First-principles data

harmonic transition-state theory on rev-vdW-DF2 gives the reaction TiCpCl3* + H* → TiCpCl2* + HCl* on Si-terminated TiSi(210) (axes b < c < a) (remark: this method missed its lab check on barriers; only an estimate, as no saddle converged) a log10 of the site-normalized forward rate constant in s⁻¹ at unit coverages, 200 °C of -3.4, a log10 of the site-normalized forward rate constant in s⁻¹ at unit coverages, 300 °C of -0.3, a log10 of the site-normalized forward rate constant in s⁻¹ at unit coverages, 400 °C of 1.9 and a lg(k_rev/s⁻¹) at 300 °C, site-normalised, unit coverages of 5.1.
harmonic transition-state theory on optB88-vdW//rev-vdW-DF2 gives SiH(CH3)3* decomposition to Si(CH3)3* and H* on the (110) face of molybdenum carrying 2.3 acetylacetonate groups per square nanometer (1.75 nm² cell, acac: acetylacetonate) (remark: the same calculation in rev-vdW-DF2 missed its lab check on clean surfaces' barriers; the layer has a lower arrangement that the search missed; may be too fast, as any rise to the separated fragments isn't counted) a log10(k1/s⁻¹), forward step, T = 200 °C of 3.9, a log10(k1/s⁻¹), forward step, T = 300 °C of 5.1, a log10(k1/s⁻¹), forward step, T = 400 °C of 5.9 and a log10 of the unblocked reaction probability per gas-surface encounter at 300 °C (no blocking by the layer) of -5.8.
harmonic transition-state theory on optB88-vdW//rev-vdW-DF2 gives the reaction TaH2(NH2)Cp2* → TaH2Cp2* + NH2* on N-terminated ε-TaN(10-11) (remark: the same calculation in rev-vdW-DF2 missed its lab check on barriers; the barrier may be too low, as DFT didn't follow the whole path) a log10(k1/s⁻¹), forward step, T = 200 °C of 2.8, a log10(k1/s⁻¹), forward step, T = 300 °C of 4.7 and a log10(k1/s⁻¹), forward step, T = 400 °C of 6.1.
harmonic transition-state theory on optB88-vdW//rev-vdW-DF2 gives the reaction Rh(chd)* + O* → Rh* + cyclo[CH(O)CHCH2CH2CHCH]* on Rh(100) (chd: 1,3-cyclohexadiene) (remark: the same calculation in rev-vdW-DF2 missed its lab check on barriers; the saddle is only one stage's, and another may be higher; a lower path, on which other bonds change too, may exist; the barrier may be too low, as DFT didn't follow the whole path; the barrier may be far too high, as the path may not begin at the reactant's lowest pose; DFT didn't follow the whole path) a log10 of the site-normalized forward rate constant in s⁻¹ at unit coverages, 200 °C of -4.7, a log10 of the site-normalized forward rate constant in s⁻¹ at unit coverages, 300 °C of -1.7, a log10 of the site-normalized forward rate constant in s⁻¹ at unit coverages, 400 °C of 0.3 and a lg(k_rev/s⁻¹) at 300 °C, site-normalised, unit coverages of 4.1.
harmonic transition-state theory on r2SCAN+rVV10//rev-vdW-DF2 predicts that the reaction NiCl* → Ni* + Cl* on Al-terminated Ni2Al3(10-11) (remark: the same calculation in rev-vdW-DF2 missed its lab check on barriers) has a log10(k1/s⁻¹), forward step, T = 200 °C of 7.8, a log10(k1/s⁻¹), forward step, T = 300 °C of 8.6, a log10(k1/s⁻¹), forward step, T = 400 °C of 9.2 and a lg(k_rev/s⁻¹) at 300 °C, site-normalised, unit coverages of 11.0.
harmonic transition-state theory on optB88-vdW//rev-vdW-DF2 predicts that the reaction CH3CH* → CH3* + CH* on Co/Si-terminated CoSi2(110) (remark: the same calculation in rev-vdW-DF2 missed its lab check on barriers) has a log10(k1/s⁻¹), forward step, T = 200 °C of -7.6, a log10(k1/s⁻¹), forward step, T = 300 °C of -3.9, a log10(k1/s⁻¹), forward step, T = 400 °C of -1.4 and a lg(k_rev/s⁻¹) at 300 °C, site-normalised, unit coverages of -2.2.
harmonic transition-state theory on optB88-vdW//rev-vdW-DF2 gives the reaction Ir(hfac)* + H* → Ir* + Hhfac* on Ir(100) (Hhfac: hexafluoroacetylacetone (enol), hfac: hexafluoroacetylacetonate) (remark: the same calculation in rev-vdW-DF2 missed its lab check on barriers; only an estimate, as no saddle converged) a log10 of the site-normalized forward rate constant in s⁻¹ at unit coverages, 200 °C of 1.9, a log10 of the site-normalized forward rate constant in s⁻¹ at unit coverages, 300 °C of 4.0, a log10 of the site-normalized forward rate constant in s⁻¹ at unit coverages, 400 °C of 5.5 and a lg(k_rev/s⁻¹) at 300 °C, site-normalised, unit coverages of 4.6.
harmonic transition-state theory on RPBE//rev-vdW-DF2 gives *CH3CHCH3 → *CH3CHCH2 + *H on the N/Ti-terminated TiN(100) facet a log10(k1/s⁻¹), forward step, T = 200 °C of 0.9, a log10(k1/s⁻¹), forward step, T = 300 °C of 3.1, a log10(k1/s⁻¹), forward step, T = 400 °C of 4.6 and a lg(k_rev/s⁻¹) at 300 °C, site-normalised, unit coverages of 7.9.